## wurtzite cadmium sulfide(11-20) slab, 8.3 Å film
HSE06@PBE results
CBM depth below vacuum: 3.98 eV
experiment: CdS (P63mc): electron affinity 4.5 eV (approximate value)